Calculated properties

## interstitial hydrogen in amorphous indium aluminum zinc oxide (In:Al:Zn = 3:1:2), mean over 7 sites with 3 In around the hydroxyl's O
HSE results
remark: a learned potential made the glass; not checked against measurements
lowest single-hop barrier (charge +1, the proton moves to another O): 0.64 eV

## gaseous SiMe3(NHtBu), name: (tert-butylamino)trimethylsilane
binary-encounter-Bethe (BEB) theory on Hartree-Fock orbitals with an ωB97M-V threshold results
remark: this method missed its lab check
peak total electron-impact ionization cross section: 24.6 Å²

## Cu/Pt(111) (single adatom, 3% biaxial compression)
GGA-PBEsol results
remark: the same calculation in r2SCAN+rVV10 missed its lab check on metal adatoms
adsorption energy from the free atom (negative if bound): -3.477 eV

## aluminum nitride (AlN), complex formed by a Zr-for-Al substitution and a Zn-for-Al substitution, charge -1, spin 1/2, about Cs symmetry, nucleus: Al with 4 N at 1.82 to 1.90 Å, 3.14 Å from the atom with the most spin, mean of 2 alike
HSE results
remark: the isotropic part lacks core polarization
principal ²⁷Al hyperfine value (smallest in size): 3.05 MHz
principal ²⁷Al hyperfine value (middle in size): 3.17 MHz
principal ²⁷Al hyperfine value (largest in size): 5.92 MHz

## the gas-phase dissociative ionization e⁻ + AlMe(NMe2) → AlMe + NMe2⁺ (rearranged) + 2 e⁻
CCSD(T)//ωB97X-D3(BJ) results
remark: not checked against measurements
thermochemical threshold energy at 0 K: 8.13 eV

## In-Zn-O in the amorphous phase (In:Zn at. ratio 1:2), O atom (bonded to 3 In and 1 Zn; 3.41 Å from the defect) at an O vacancy (charge +2; the missing O was bonded to 2 In and 2 Zn; nearest metals Zn at 2.2 Å, Zn at 2.7 Å, In at 2.8 Å, In at 3.0 Å and Zn at 3.1 Å)
r²SCAN results
remark: such values missed their lab check; a learned potential made the glass
quadrupole coupling C_Q of ¹⁷O: 2.22 MHz
field-gradient asymmetry η: 0.64

## (101)-oriented alpha-cristobalite SiO2 with a silanol number of 4.9 OH/nm2 (all single silanols), reaction O-Si(NCO)3* + H2O → O-Si(NCO)2(OH)* + HNCO (co-reactant's ligand exchange; following O-H* + Si(NCO)4 → O-Si(NCO)3* + HNCO; the grafted Si is bonded to one O of the surface), in-plane supercell area of 1.63 nm²
r2SCAN+rVV10 results
Si-O distance at the transition state (a bond that the reaction forms): 1.69 Å
H-O distance at the transition state (a bond that the reaction forms): 1.09 Å
H-N distance at the transition state (a bond that the reaction forms): 1.44 Å
O-H distance at the transition state (a bond that the reaction breaks, shorter of two): 1.09 Å
O-H distance at the transition state (a bond that the reaction breaks, longer of two): 1.38 Å
Si-N distance at the transition state (a bond that the reaction breaks): 1.95 Å

## clean InAs(110), etch step *AsH2 + *AsH → *As + AsH3(g) (AsH3 forming from AsH2 and a neighbouring AsH; once the site has reacted with 3 HBr), surface area of 1.57 nm² per cell
RPBE//r2SCAN+rVV10 results
remark: not checked against measurements; other bonds change too; the initial surface may have a lower form
reaction energy (to the separated products, at the best site found): -0.36 eV

## indium gallium zinc oxide (ZnInGaO4) in R3m, Ca-for-Ga substitution, ordered approximant, net defect charge -1 e
r2SCAN + T-matrix results
remark: not checked against measurements; the defect's scattering is probably a little low; a charged defect's resonance can depend on the cell's size; the real, disordered material conducts heat much less well
lowest resonant phonon-scattering frequency (sharp or broad, from the scattering phase shifts): 2.4 THz

## surface reaction C2H2(ads) → CHC(ads) + H(ads) on ScSi(010) with mixed Sc/Si termination (c < a < b)
optB88-vdW//rev-vdW-DF2 results
remark: the same calculation in rev-vdW-DF2 missed its lab check
activation barrier from the adsorbed reactant: 0.90 eV
energy of the transition state relative to the gas-phase reactant: -1.15 eV

## splitting of surface-bound CH3CH2CH2C into surface-bound CH3CH2CHC and one hydrogen adatom on the molybdenum/silicon-terminated (110) face of tetragonal MoSi2
rev-vdW-DF2 results
remark: this method missed its lab check
activation barrier from the adsorbed reactant: 0.64 eV

## SiO2/Si3N4, Si atom (bonded to 3 O at 1.59 to 1.83 Å and 1 N at 1.67 Å; 2.5 Å from the defect's centre; 1.2 Å into the amorphous SiO2 from the interface) at an O vacancy (charge +2; 0.2 Å into the amorphous SiO2 from the interface) in a stack
r2SCAN ΔSCF on HSE06 geometries results
remark: atoms' shifts narrowly missed their lab check; one small model of the interface; the defect has rebonded away from its first site; a final state kept from drawing electrons into an empty level; the frozen core made Si's shifts 12% too large in test molecules; includes this model's interface dipole
core-level Si 2p binding-energy shift (relative to the mean line inside the amorphous Si3N4 without the defect): 3.22 eV

## Ni2Al3 in P-3m1, Li on Ni's site
optB86b-vdW on r2SCAN geometries results
remark: not checked against measurements
solution energy (against bulk Li and bulk Ni): 1.56 eV

## initially clean Mo(110) with 4.8 F atoms added per nm², recoil ejection of MoF from the surface, MoF incl. shared ligands, outward surface-normal kick, 10 Mo-Mo, 1 Mo-F, 2 F-Mo surface bonds, Mo 1.37 Å below the top atom, 0.84 nm² cell, 0 K
r²SCAN results
mean length of its Mo-Mo bonds to the surface (before the kick): 2.91 Å
length of its Mo-F bond to the surface (before the kick): 2.33 Å
mean length of its F-Mo bonds to the surface (before the kick): 2.22 Å
Mo-F bond length within the group (before the kick): 2.30 Å
total Bader charge of the group (before the kick): -0.38 e
Bader charge of the kicked Mo (before the kick): 0.34 e

## bare monoclinic WO3(001), etch step SF4(g) → F (on 1 W) + SF3 (on 1 O) (SF4 breaking its S-F bond), 1.08 nm² cell
RPBE//r2SCAN+rVV10 results
remark: not checked against measurements; a higher saddle may lie on the way
activation barrier (from the adsorbed state): 1.36 eV
transition-state energy (relative to the separated reactants): 1.52 eV
reverse barrier: 0.74 eV
overall barrier (largest rise from any state to a later one): 1.52 eV

## amorphous In2O3, O atom (bonded to 4 In; 1.92 Å from the defect) at interstitial H (charge +1; as a hydroxyl; nearest metals In at 2.6 Å, In at 2.7 Å, In at 2.8 Å, In at 2.9 Å and In at 2.9 Å)
r²SCAN results
remark: not checked against measurements; a learned potential made the glass; without the cell's charged background, about 0.2 eV higher per unit of positive charge; with the core hole its sign may differ
initial-state O 1s binding-energy shift (relative to its element's mean in the defect-free film): 0.33 eV
initial-state O 1s binding-energy shift (relative to the same atom without the defect): 0.16 eV